Calculated properties

gas-phase reaction Cr(CO)5(thf) → Cr(CO)4(thf) + CO, thf: tetrahydrofuran / CCSD(T)//PBE0-D3(BJ) (remark: the program warned about an electronic state) / enthalpy of bond dissociation at 298 K 129.4 kJ/mol